DFT-PBEsol gives monoclinic BaSF6 in C2 an electron band mass of 2.16 mₑ.
DFT-PBEsol predicts that Mg3Al2SiO8 in Cm (-0.5% biaxial strain in the (010) plane) has an electron band mass of 0.36 mₑ.
DFT-PBEsol predicts that monoclinic Ba2HfSe4 in P21/m has an electron band mass of 0.63 mₑ.
DFT (LDA) predicts that monoclinic gold(III) chloride (AuCl3) in P21/c has an electron band mass of 1.75 mₑ.
HLE16 gives tetragonal K2HgSiSe4 in I-42m (remark: doubtful) an electron band mass of 1.15 mₑ.
AM05 gives tetragonal MgAg2TiSe4 in I-4 (remark: doubtful) an electron band mass of 0.97 mₑ.
rVV10 gives monoclinic Sn4H8N2S2 in C2/c an electron band mass of 0.62 mₑ.
rMS-RPBEl predicts that C2H12Ga2N2 in P21/c has an electron band mass of 1.08 mₑ.
hybrid DFT (HSE06) gives tetragonal HgPbTe2 in P-4m2 an electron band mass of 0.19 mₑ.
BLYP predicts that monoclinic BaSi4O9 in C2 has an electron band mass of 0.71 mₑ.
DFT (r2SCAN) gives orthorhombic Na2AgP in Cmcm an electron band mass of 0.29 mₑ.
LAK predicts that orthorhombic Ba5SrTi4O14 in Amm2 has an electron band mass of 0.72 mₑ.
HSE12 gives C4H6N2Te3 in P21/c (remark: doubtful) an electron band mass of 2.47 mₑ.
DFT (r2SCAN) gives triclinic Li2InGaSe2Te2 in P1 an electron band mass of 0.18 mₑ.
hybrid DFT (HSE06) predicts that C4H7I2NSe2 in Cc has an electron band mass of 4.82 mₑ.
WC gives LuGaO3 in Pm-3m an electron band mass of 0.48 mₑ.